{"compound": "ZrSi7C8", "space_group": "P3m1", "method": "WC", "hole effective mass mh* harmonically averaged over directions [m0]": 0.913}
{"compound": "ordered Ca0.5Ba0.5O2", "space_group": "P2_1/c, #14", "method": "r²SCAN+D4", "hole effective mass mh* harmonically averaged over directions [m0]": 1.312}
{"compound": "TiSiC2", "space_group": "P3m1, #156", "method": "GLLB-SC", "hole effective mass mh* harmonically averaged over directions [m0]": 0.724}
{"compound": "K2NiF4-type SnSr2O4", "space_group": "I4/mmm, #139", "system": "+1.6% biaxial strain parallel to (110), zero out-of-plane strain", "method": "r²SCAN", "remark": "doubtful", "hole effective mass mh* harmonically averaged over directions [m0]": 1.437, "strain energy per atom [meV per atom]": 6.420}
{"compound": "ordered Sc0.625In0.375N", "space_group": "Pmm2, #25", "method": "PW91", "hole effective mass mh* harmonically averaged over directions [m0]": 0.677}
{"compound": "ordered InSe0.5S0.5", "space_group": "Pmn2_1, #31", "system": "2 GPa", "method": "LDA", "hole effective mass mh* harmonically averaged over directions [m0]": 0.313}
{"compound": "BaSc2ZrO6", "space_group": "R32", "method": "PBE", "remark": "doubtful", "hole effective mass mh* harmonically averaged over directions [m0]": 1.023}
{"compound": "Zn8Cd2S8TeSe", "space_group": "Pm, #6", "method": "PBE", "hole effective mass mh* harmonically averaged over directions [m0]": 0.324}
{"compound": "TaYO4", "space_group": "P-4m2, #115", "method": "PBE", "hole effective mass mh* harmonically averaged over directions [m0]": 1.421}
{"compound": "ordered Si0.5Ge2.5N4", "space_group": "Pm, #6", "method": "r²SCAN", "remark": "doubtful", "hole effective mass mh* harmonically averaged over directions [m0]": 6.433}
{"compound": "PdCa4O6", "space_group": "R-3c, #167", "system": "(0001) biaxial strain, ε = -3.6%", "method": "LAK", "hole effective mass mh* harmonically averaged over directions [m0]": 2.011, "strain energy per atom [meV per atom]": 24.43, "mean in-plane stress (negative in compression) [GPa]": -9.076}
{"compound": "ZrSiC2", "space_group": "P3m1, #156", "system": "(0001) biaxial strain, ε = +1.6%", "method": "LDA", "hole effective mass mh* harmonically averaged over directions [m0]": 1.407}